DFT results

[r2SCAN+rVV10] Bi adatom on free-standing O-doped 1H-MoTe2 monolayer (one upper-face Te replaced by O), at the energy maximum along the penetration reaction coordinate: energy cost of deforming the sheet = 5.20 eV
[r2SCAN+rVV10] one Sr atom on a substrate-free GaSe single layer with an isolated Se vacancy in the uppermost Se plane, at the energy maximum along the penetration reaction coordinate: energy cost of deforming the sheet = 4.81 eV
[r2SCAN+rVV10] one Nb atom on free-standing pristine monolayer 1T-PtS2, at the transition state for passing through: energy cost of deforming the sheet = 7.57 eV